- AuBaSn (Pnma): HSE (remark: doubtful: it includes the strain energy of another functional's geometry) energy relative to the P-6m2 structure 22.53 meV/atom
- ZrTe (zirconium monotelluride) (P6_3mc): HSE energy relative to the P-6m2 structure 619.7 meV/atom